gaseous WF4(NH2), name: amidotetrafluorotungsten / ωB97X-D3(BJ) / highest Hirshfeld spin population on one F atom: 0.08 / Hirshfeld spin population on the amido ligand: 0.04
gaseous TiF4(thf)⁻, doublet, anion of: tetrafluoro(tetrahydrofuran)titanium / ωB97X-D3(BJ) / highest Hirshfeld spin population on one F atom: 0.03 / Hirshfeld spin population on the tetrahydrofuran ligand: 0.01